According to DFT (PBE), L12 MnNi3 (space group Pm-3m) (remark: doubtful) has a mean Fermi velocity of 2.637 10⁵ m/s.